compound	space group	system	functional	remark	result
interstitial H in amorphous Ga2O3	-	180-atom sample no. 1, Fermi level at the conduction band minimum, against ½H2	DD-PBE0	a learned potential made the glass; not checked against measurements	minimum formation energy among the sites for charge +1 0.28 eV; lowest formation energy over sites at charge -1, considering only hydride configurations at -1 -0.27 eV; ΔE_f of OH adjacent to two trapped electrons at its lowest-energy site (q = -1) -0.48 eV
ZnInGaO4	R3m, No. 160	aluminum substitutional on zinc (Al_Zn), ordered cell, q = +1, no phonon-electron scattering, isotropic average	HSE06 (partly with r2SCAN force constants) + T-matrix and Boltzmann transport	the same calculation in r2SCAN missed its lab check on dopants that give free carriers; the defect's scattering is probably a little low; the real, disordered material conducts heat much less well	300 K lattice thermal conductivity at a defect density of 1E17 cm-3 25.4 W/mK; phonon heat conductivity for 1 × 10¹⁸ defects per cubic centimetre at 300 K 25.4 W/mK; phonon thermal conductivity at 300 K and a defect density of 1 × 10¹⁹ cm⁻³ 25.1 W/mK; κ_ph (T = 300 K, N_def = 1 × 10²⁰ cm⁻³) 23.1 W/mK; lattice thermal conductivity at 300 K for a defect concentration of 1 × 10²¹ cm⁻³ 15.9 W/mK
the product complex of the gas-phase abstraction WCl5 + CH3 → WCl4 + CH3Cl	-	triplet	PBE0-D3(BJ)//ωB97X-D3(BJ)	not checked against measurements; strong spin-orbit coupling is left out	ΔH(298 K) relative to separated reactants -134.0 kJ/mol
polar o-phase (Pca21) HfO2 (111) film with 3 layers of metal ions and vacuum on both sides	-	polar direction c, 45 Å² surface cell with 1 F⁻ attached to the positive face and 1 O exchanged for F on the negative face	one-shot HSE06 on r2SCAN+rVV10 orbitals and geometries	not checked against measurements	E_surf (mean of both faces, relative to the crystal and free HF and H2O at 0 K) 0.79 J/m²; energy with respect to the bulk monoclinic (P21/c) phase and isolated HF and H2O molecules at 0 K 442.3 meV per cation; energy of the uncleaved crystal above the bulk monoclinic phase (space group P21/c) 71.9 meV per cation; reaction energy per pair of surface charges added to the bare film, consuming HF and releasing H2O (negative = favorable) -2.786 eV; ionisation energy change ΔIE from the bare film (bulk band-edge reference, two-face average) 0.23 eV
gas-phase reaction BMe2(NEt2) → BHMe2 + EtN=CHMe	-	-	transition-state theory on ωB97M(2)//PBE0-D3(BJ)	not checked against measurements	lg(k∞/s⁻¹) at T = 200 °C -12.8; lg(k∞/s⁻¹) at T = 300 °C -8.2; lg(k∞/s⁻¹) at T = 400 °C -4.9
CH2CH(ads) → C2H2(ads) + H(ads) on Ni-terminated δ-Ni2Si(100) (axes b < a < c)	-	-	rev-vdW-DF2	this method missed its lab check	activation energy (E_a) relative to the adsorbed reactant state 1.03 eV
gas-phase proton-transfer reaction MoCl5 + CH3OH → Mo(CH3O)Cl4 + HCl	-	-	ωB97X-D3(BJ)	-	molar activation entropy from infinitely separated reactants along the doublet reaction path at 1 bar and 298 K -169.2 J/(mol K); ΔZPE‡ (doublet, relative to separated reactants) -8.9 kJ/mol
amorphous indium gallium oxide with an atomic In:Ga ratio of 2:1	-	O atom (neighbours In at 2.06 Å (which has 3 O), In at 2.08 Å (5 O), In at 2.11 Å (5 O); 4.18 Å from the defect) at an O vacancy holding one H (charge 0; as H on metal; the missing O was bonded to 2 In and 1 Ga; nearest metals Ga at 1.9 Å, In at 2.2 Å, In at 2.3 Å, In at 3.4 Å and In at 3.5 Å)	HSE06 on r2SCAN geometries	not checked against measurements; a learned potential made the glass; this form is never the stable one in HSE06	A_iso(¹⁷O) -59.0 MHz; principal ¹⁷O hyperfine coupling constant of smallest magnitude -42.5 MHz; intermediate-magnitude principal value of the ¹⁷O hyperfine tensor -43.0 MHz; principal ¹⁷O HFCC (largest in magnitude) -91.7 MHz
monoclinic P21/c HfO2 with 6.25% cation-site Sr doping and 3.12% of O sites vacant for charge compensation	-	no applied stress, one SQS realization with cell contents Hf30Sr2O62	DFT-LDA	not checked against measurements	minimum pseudocubic lattice parameter 5.083 Å; intermediate pseudocubic lattice constant 5.149 Å; largest pseudocubic lattice parameter 5.252 Å
gaseous CH3CHCH2	-	-	PBE0-D3(BJ)	-	minimum C–H bond length 1.080 Å; r_max(C–H) 1.09 Å; shortest C-C bond length 1.320 Å; maximum C-C bond length 1.49 Å
formation of MoO2(SiBrF2)Br from MoO2Br2 and SiF2 via gas-phase insertion	-	-	PW6B95-D3(BJ)//ωB97X-D3(BJ)	the same calculation in ωB97M-V missed its lab check on transition metals' reaction enthalpies; a species has a lower, rearranged form	ΔH_rxn at 298 K -93.6 kJ/mol
interstitial H in amorphous In-Ga oxide (In:Ga = 1:2)	-	180-atom sample no. 5, Fermi level at the conduction band minimum, against ½H2	HISS	a learned potential made the glass; the activation energy is too high, to judge by measurements	formation plus migration energy for long-range diffusion, from the lowest-energy site, charge state +1 1.06 eV
an isolated pair of neutral Cr and Ir atoms	-	lowest electronic state found, head-on collision, by centre-of-mass energy	scalar-relativistic MP2	not checked against measurements; lacks spin-orbit coupling, which matters here; far from CCSD(T), as second order isn't enough	distance of closest approach r_0 at E = 1 eV 1.539 Å; distance of closest approach r_0 at E = 3 eV 1.506 Å; distance of closest approach r_0 at E = 10 eV 1.401 Å; distance of closest approach r_0 at E = 30 eV 1.257 Å
tetragonal WSi2	-	J ⟂ [100] within the (001) surface plane, single crystal, Fuchs-Sondheimer-type diffuse surfaces with p = 0	r2SCAN + a Boltzmann size-effect model	not checked against measurements; its bulk resistivity comes from a calculation that missed its lab check	resistivity of a 5 nm wide square wire at 295 K 91.4 uOhm cm; resistivity of a 10 nm wide square wire at 295 K 54.0 uOhm cm; resistivity of a 20 nm wide square wire at 295 K 34.0 uOhm cm
an isolated pair of neutral Zn and Sr atoms	-	lowest electronic state found, positive if the Sr end is positive	scalar-relativistic r2SCAN	-	dipole moment μ at an interatomic distance of 0.25 Å -0.70 D; dipole moment μ at an interatomic distance of 0.3 Å 7.42 D; dipole moment μ at an interatomic distance of 0.35 Å 6.97 D; dipole moment μ at an interatomic distance of 0.4 Å 4.31 D; dipole moment μ at an interatomic distance of 0.45 Å 2.14 D; dipole moment μ at an interatomic distance of 0.5 Å 1.58 D
the gas-phase dissociation AlFCl → AlCl + F	-	-	B2GP-PLYP-D3(BJ)//ωB97X-D3(BJ)	not checked against measurements	bond dissociation energy at 0 K 4.64 eV
ZrGeSb	P4/nmm, No. 129	structure optimized with r2SCAN	r²SCAN	-	ρ₀λ product along a (constant mean free path approximation) 13.8 ×10⁻¹⁶ Ω m²; product of bulk resistivity and electron mean free path for current along c, with constant mean free path 61.1 ×10⁻¹⁶ Ω m²; product of bulk resistivity and electron mean free path ρ_0λ (constant λ, conductivity averaged over directions) 18.5 ×10⁻¹⁶ Ω m²
polar o-phase (Pca21) Hf0.5Zr0.5O2 (001) film with 2 layers of metal ions and vacuum on both sides	-	c as the polar axis, Hf layers alternating with Zr layers, 26 Å² surface cell with 1 H⁺ bound to the negative side and 1 OH⁻ to the positive side	one-shot HSE06 on r2SCAN+rVV10 orbitals and geometries	not checked against measurements; it may have no barrier to the lower form; rough, as the bare film leaves this phase; only metastable	reaction energy relative to the bare film per pair of charges added to the surfaces, with uptake of H2O (negative if favorable) -0.417 eV
Al(CH3)(ads) → Al(ads) + CH3(ads) on Ru(0001)	-	-	r2SCAN+rVV10//rev-vdW-DF2	the same calculation in rev-vdW-DF2 missed its lab check	activation energy (E_a) relative to the adsorbed reactant state 0.79 eV
ZB InP	-	copper substitutional on indium (Cu_In), ground-state configuration in each charge state	r²SCAN	-	relaxation volume of the defect with charge 0 -18.5 Å^3; strain derivative of the formation energy in charge state 0 under tensile biaxial strain in the (001) plane 72 meV/%; strain derivative of the defect formation energy for uniaxial stress along [110] (tensile strain positive), charge state 0, minimum over defect orientations 30 meV/%; strain derivative of the defect formation energy for uniaxial stress along [110] (tensile strain positive), charge state 0, maximum over defect orientations 41 meV/%
elementary step CCHCH2CCCHCHC* + * → CCHCHCCCH2CC* + H* on Ir(211)	-	-	rev-vdW-DF2	this method missed its lab check	activation energy (E_a) relative to the adsorbed reactant state 1.03 eV
Sc2RuIn	P4/mmm, No. 123	single-crystalline, specularity parameter p = 0, average over crystal orientations	r2SCAN + a Boltzmann size-effect model	not checked against measurements; its bulk resistivity comes from a calculation that missed its lab check	resistivity at 295 K for a film thickness of 5 nm 36.5 uOhm cm; resistivity at 295 K for a film thickness of 10 nm 25.8 uOhm cm; resistivity at 295 K for a film thickness of 20 nm 20.1 uOhm cm; resistivity at 295 K for a film thickness of 50 nm 16.8 uOhm cm
H-terminated Si(100)-(2×1), one H per surface dimer atom	-	reaction Hf(NEtMe)4 → Hf(NEtMe)3* + NEtMe* (opening one of the surface's Si-Si bonds; Hf(NEtMe)4 = tetrakis(ethylmethylamido)hafnium), surface cell area 1.18 nm², p = 10 Pa	transition-state theory on r2SCAN+rVV10	this method missed its lab check on sticking probabilities; crowded by its periodic images; the product can fall back, so it assumes a further step that takes 1 s; with estimated vibrations	log10 of the net turnover frequency in s⁻¹ at 150 °C, neglecting competing reactions -14.9; log10 of the net turnover frequency in s⁻¹ at 250 °C, neglecting competing reactions -15.1; log10 of the net turnover frequency in s⁻¹ at 350 °C, neglecting competing reactions -15.3; log10 of the net turnover frequency in s⁻¹ at 450 °C, neglecting competing reactions -15.4
hydroxylated monoclinic ZrO2(-111), with 4.5 bridging OH per nm²	-	Cl atom (in Cl3Si; bonded to Si, and to Zr of the surface; one of 2 alike) of the adsorbed product of the step O-H* + SiCl4 → O-SiCl3* + HCl, coverage 0.75 per nm²	HSE06 ΔSCF on r2SCAN+rVV10 geometries	its lab check passed, but had no case like this; the product may have lower forms	Cl 2p3/2 core ionization energy (relative to the vacuum level of the surface with no adsorbate, calibrated using one experimental peak) 205.08 eV
initially bare Al(100), after adsorbing 0.8 Cl per nm²	-	removal of one surface atom as Al(g), 1.27 nm² cell	r2SCAN+rVV10	not checked against measurements; an upper bound	removal energy at the easiest site found, with any ligands taken from the surface 3.94 eV
fluorinated silicate glass (SiOF) containing 7 at.% F (Si36F8O68 cell)	-	reaction Si-F + HF → Si-F + HF of one molecule with one Si-F bond, at one 1.58 Å bond picked as typical, with the attacked Si bonded to F at 1.58, O at 1.60, O at 1.61 and O at 1.61 Å, and the leaving F to 1 Si, at the transition state	r2SCAN+rVV10	the glass is a bond-switching model	imaginary vibrational frequency with the remaining glass atoms frozen 415 cm⁻¹; Si(attacked)–F(leaving) distance 1.78 Å; distance from the molecule-derived F to the attacked Si site 1.91 Å; distance between the F of the molecule and the transferred H 1.08 Å; F(leaving)–H(transferred) distance 1.29 Å
aqueous cleavage of the Si-Si bond of SiH(OH)-SiH2 in the ring SiH(OH)(SiH2)4 (a cluster model of amorphous silicon) by HF2⁻	-	3 additional explicit water molecules, 1 M etchant, associative mechanism	ωB97M-V/SMD//B3LYP-D4	this method missed its lab check	electronic energy ΔE of the prereaction complex referenced to the free reactants -43.0 kJ/mol; electronic energy of the Si–F bond-forming first transition state with respect to the separated reactants -17.4 kJ/mol; ΔE_elec of the first intermediate (adduct) vs. separated reactants -36.1 kJ/mol; E_el(TS2, Si–Si breaking) − E_el(separated reactants) -14.7 kJ/mol; ΔE_el(separated reactants → IM2, bond broken and new group on the central atom) -27.0 kJ/mol; E_rel of TS3 (2 H transfers, electronic energy, zero at isolated reactants) -9.5 kJ/mol
gaseous Pd(OH)	-	name: hydroxopalladium	ωB97M-V//ωB97X-D3(BJ)	-	ground state multiplicity M 2
amorphous SiO2 surface with an OH density of 4.1 nm⁻²	-	reaction O-[C4H12NSi]* + HfI4 → O-HfI3* + [C4H12NSi]I at a full inhibitor layer of bis(dimethylamino)dimethylsilane (bound by SiMe2(NMe2)2 + H* → SiC4H12N* + C2H7N; 2.1 per nm²), surface cell area 1.45 nm², p = 10 Pa	transition-state theory on r2SCAN+rVV10	not checked against measurements; one patch of a glass that a learned potential made; the slab has a lower form; with estimated vibrations	log10 of the net turnover frequency in s⁻¹ at 150 °C, neglecting competing reactions -14.3; log10 of the net turnover frequency in s⁻¹ at 250 °C, neglecting competing reactions -11.9; log10 of the net turnover frequency in s⁻¹ at 350 °C, neglecting competing reactions -10.3
neutral Ga atom interacting with a neutral Hf atom in vacuum	-	state: lowest found, energy reference: free atoms	scalar-relativistic LDA	not checked against measurements	interaction energy at a separation of 0.8 Å 439.5 eV; interaction energy at a separation of 0.9 Å 264.4 eV
amorphous mixed oxide of indium, gallium and zinc in the atomic proportions 2:1:1	-	O atom (bonded to 3 In and 1 Zn; 3.67 Å from the defect) at interstitial H (charge +1; as a hydroxyl; nearest metals Zn at 2.4 Å, Ga at 2.5 Å, In at 2.6 Å, In at 2.7 Å and In at 2.7 Å)	r²SCAN	such values missed their lab check; a learned potential made the glass	nuclear quadrupole coupling constant C_Q of ¹⁷O 2.31 MHz; EFG asymmetry parameter η 0.31
bare wurtzite ZnO(10-10)	-	ordered monolayer of the phosphonic acid C18H39O3P (R-PO(OH)2 → RPO3H* + H*, R = octadecyl, H* on a surface anion), molecular coverage 2.98 nm⁻², 1 per periodic cell	r2SCAN+rVV10 on rev-vdW-DF2 geometries	not checked against measurements	per-molecule reaction energy ΔE_r (from the uncoated surface and gaseous reactant, ΔE_r < 0 favorable) -4.87 eV